First-principles data

Formula  Space group  System  Theory  Remark  Result
CdGaSbSe  R3m  Ag substituting for Cd, 25% Ag  DFT (r2SCAN)  -  cell length a 4.289 Å; unit-cell parameter c 21.43 Å; mean dopant–neighbour distance over the 4 closest atoms 2.656 Å; volume change per atom -1.360 %
SnPt₃S₈  -  ultrathin sheet  hybrid DFT (HSE06)  -  cell length a 3.559 Å; cell parameter along the b axis 12.29 Å; vertical distance between the top and bottom atoms 2.795 Å
Pt₅Al  P6̄2m, #189  -  DFT (r2SCAN)  -  electronic DOS in a window of about ±0.2 eV centered on the Fermi energy 0.888 states/eV per atom
TiMo  Pmmn, #59  neutral Ti vacancy (VTi) (next to 8 Mo and 6 Ti), 32-site supercell, μ_Ti at the Ti-rich limit  r2SCAN+SOC  doubtful: it includes the strain energy of another functional's geometry  formation energy E_f 4.05 eV
SrAl2TiO6  C2/c  (100) surface, 7.8 Å film  hybrid DFT (HSE06)  -  calculated bandgap 6.14 eV
HgTlCl  P4/nmm  (100) surface, 4.4 Å film  DFT (r2SCAN)  -  surface energy σ 0.17 J m⁻²
BaGa₂Ge₂  Cmcm, #63  neutral Ba vacancy (VBa), supercell size: 30 atoms, reference: pure elements  hybrid DFT (HSE06)  doubtful: it includes the strain energy of another functional's geometry  formation energy E_f 2.95 eV
Rb₂ZnGe  Cmcm, #63  neutral Ge vacancy (VGe), 32-atom supercell  WC  -  largest atomic spin magnetic moment 0.000 μ_B
Cd₂ZrO₄  P4₃22, #95  -  DFT (PBEsol)  -  calculated bandgap 1.84 eV
Ag4Cu2AsPSe8  C2  -  DFT (PBEsol)  -  ΔE_mix vs. I4̄ Ag₂CuPSe₄ and I4̄ Ag₂CuAsSe₄ 2.159 meV atom⁻¹
Ta2V2C3  C2/m  -  PET-OMAD-S (machine-learned potential)  -  E_f -0.68 eV/atom
Mg₈LaZn₄  C2/m, #12  Li-for-Mg substitution (LiMg) (12-fold site), 1/16 substitution  vdW-DF  doubtful: it includes the strain energy of another functional's geometry  substitution energy -0.14 eV
cubic perovskite KFeF₃  -  Ba-for-K substitution (BaK), 1/8 substitution  hybrid DFT (HSE06)  -  net spin magnetisation per cell 31.25 μ_B; largest atomic spin magnetic moment 3.666 μ_B
Pd₂Ni₃GeSi₃  Amm2, #38  (010) face, 16.1 Å thick film  DFT (r2SCAN)  -  calculated bandgap 0.00 eV
TaRuRhNi  Pmmm, #47  Pt-for-Ru substitution (PtRu), 1/8 substitution  DFT (r2SCAN)  -  cell length a 3.677 Å; cell parameter along the b axis 3.836 Å; unit-cell parameter c 3.898 Å; mean dopant–neighbour distance over the 12 closest atoms 2.710 Å; volume change per atom 0.369 %
Hf₂PdGe₂  P4/mbm, #127  (100) face, 9.8 Å thick film  DFT (r2SCAN)  -  electronic DOS in a window of about ±0.2 eV centered on the Fermi energy 0.554 states/eV per atom